RPBE run on interstitial nitrogen at an asymmetric 70° grain boundary in hexagonal close-packed ruthenium, boundary planes (10 -6 -4 1)/(8 -6 -2 -9), position 2 in the MLIP stability order of 130 sites (most stable = 1), coverage of 0.99 solute atoms per nm² (remark: not checked against measurements) finished: segregation energy from its most stable site in bulk Ru (negative if bound) = -1.76 eV